Calculated properties

| Formula | Space group | System | Method | Remark | Result | lab value |
|---|---|---|---|---|---|---|
| monoclinic I2Te2Th | C2/m | 2D sheet, number of layers: 2 | LDA | - | IP 5.61 eV | - |
| rhombohedral InSSbTe2 | R3m | 2D sheet, 1 monolayer | r2SCAN+rVV10 | - | computed E_g^dir 0.942 eV | - |
| chalcopyrite silver aluminum selenide | I-42d | (110) surface plane, t_film = 6.4 Å | r2SCAN | - | computed E_g^dir 1.959 eV | bulk AgAlSe2 (chalcopyrite, I-42d): band gap = 2.55 eV |
| orthorhombic Cu2GeO4 | Fddd | Sb(Ge) defect, substitution level 1/4 | PBEsol | doubtful | substitution energy E_sub 1.20 eV | - |
| triclinic ordered Sb2Se1.5Te1.5 | P-1 | V(Te)^{0} defect (3-fold site), 30-atom simulation cell, with respect to the elemental phases | SCAN | doubtful: it includes the strain energy of another functional's geometry | defect formation energy 1.40 eV | - |
| orthorhombic PtSi | Pnma | (010) surface, 3.6 Å film | LDA | doubtful: it includes the strain energy of another functional's geometry | specific surface energy 1.64 J m⁻² | - |
| WZ aluminum arsenide | - | V(As)^{0} defect, calculated in a cell of 36 atoms | r2SCAN | doubtful | net spin magnetization integrated over the cell 0.250 Bohr magnetons; highest spin magnetic moment among all atomic sites 0.019 Bohr magnetons | - |
| orthorhombic B2Co2NiPt | Fmm2 | - | PBE | - | magnetic moment per atom 0.26 μB per atom | - |
| tetragonal NbRu4TaTi2 | P4/mmm | - | r2SCAN | doubtful | near-Fermi-level density of states (DOS, window half-width ≈ 0.4 eV) 0.749 states/eV per atom | - |
| GaSb | - | (110) film, about 9 Å thick | PBE | - | unit-cell parameter a 4.392 Å; b-axis length 6.211 Å; mean nearest-neighbour distance 2.680 Å; height difference Δz between the highest and lowest atoms 7.193 Å | - |
| As4P | Cm | Si substituting for As (site 3 of 8), 1 in 24 | LDA | - | near-Fermi-level density of states (DOS, window half-width ≈ 0.4 eV) 0.160 states/eV per atom | - |
| orthorhombic GeO16SiSn6 | Immm | - | PBEsol | - | avg. distance from Si to its 6 NNs 1.837 Å | - |
| orthorhombic NbO4W | Cmmm | (010) surface plane, t_film = 7.1 Å | PBE | - | work function Φ 5.27 eV | - |
| monoclinic ordered MoS0.75Te1.25 | Pm | Se(S) defect (site 3 of 3), substitution level 1/6 | optB88-vdW | doubtful: it includes the strain energy of another functional's geometry | substitution energy E_sub 0.71 eV | - |
| orthorhombic BiZn | Pbca | (001) surface plane, t_film = 12.3 Å | LDA | - | near-Fermi-level density of states (DOS, window half-width ≈ 0.2 eV) 0.209 states/eV per atom | - |
| trigonal Co3Ge2SiTi3 | P3 | V(Ge)^{0} defect (next to 3 Co and 6 Ti), 27-atom simulation cell, with respect to the elemental phases | r2SCAN | - | defect formation energy 3.09 eV | - |